First-principles data

With rev-vdW-DF2, we obtain for CH3N(C)CH2CNC on Ni(111) (remark: this method missed its lab check) a formation energy E_f with respect to gaseous CH4, NH3 and H2 of 6.72 eV.